* amorphous In-Ga-Zn oxide (In:Ga:Zn = 2:2:1), Ga atom (bonded to 5 O at 1.87 to 2.09 Å), defect-free, quenched sample 7: DFT-r2SCAN (remark: such values missed their lab check; a learned potential made the glass) C_Q(⁷¹Ga) -21.3 MHz, η (EFG) 0.44
* amorphous-phase Ga₂O₃, Ga atom (bonded to 4 O; 3.21 Å from the defect) at an O vacancy holding one H (charge -1; as H on metal; the missing O was bonded to 3 Ga; nearest metals Ga at 1.6 Å, Ga at 1.9 Å, Ga at 2.4 Å, Ga at 3.2 Å and Ga at 3.5 Å): DFT-r2SCAN (remark: such values missed their lab check; a learned potential made the glass; metals trap two of the electrons, and in HSE06 such forms are almost never as stable as charge +1) C_Q(⁷¹Ga) 10.5 MHz, η (EFG) 0.71